First-principles data

We ran vdW-DF2 on a neutral Mg interstitial (Mgᵢ) in tetragonal CuSc₂Mg₂ [I4/mmm, No. 139] (25 atoms/cell) (remark: doubtful: the average over energy may be far from the value at the Fermi level itself, and can even change the other way) and found that its DOS within ~0.4 eV of EF is 0.881 states/eV per atom.
When a Co-for-Ni substitution (CoNi) (6-fold site) in trigonal Al₃AgNi₂ [P3m1, No. 156] (substitution level 1/8) is calculated with SCAN, the DOS within ~0.4 eV of EF is 0.505 states/eV per atom.
We ran HSE06 on orthorhombic RhHfSi [Pnma, No. 62] and found that its DOS within ~0.4 eV of EF is 0.488 states/eV per atom.
When a Hf-for-Sc substitution (HfSc) in tetragonal AgPt₂Sc [I4/mmm, No. 139] (substitution level 1/8) is calculated with PBEsol, the DOS within ~0.4 eV of EF is 0.357 states/eV per atom.
When orthorhombic Co₃Re₂CuSi₃ [Amm2, No. 38] is calculated with r²SCAN, the DOS within ~0.4 eV of EF is 0.873 states/eV per atom.
We ran HSE12s on tetragonal CuCo₂NbTa₂ [I4/mmm, No. 139] and found that its DOS within ~0.4 eV of EF is 0.754 states/eV per atom.
When a Sc-for-Pd substitution (ScPd) (site 1 of 2) in TiAl3-type Pd₃Ta (substitution level 1/27) is calculated with r²SCAN, the DOS within ~0.4 eV of EF is 0.445 states/eV per atom.
When a neutral Ag-on-Mg antisite defect (AgMg) in triclinic Ag₃Sc₃Mg₂ [P1̄, No. 2] (32 atoms/cell) is calculated with HISS, the DOS within ~0.4 eV of EF is 0.498 states/eV per atom.